Simulation summary

Calculations on BAl₂InSb₂As₂ (Amm2, #38) with PET-OMAD-S (machine-learned potential) yield a V/N of 24.2 A^3/atom.
Calculations on AuAg (R3̄m, #166) with PBE yield a V/N of 18.0 A^3/atom.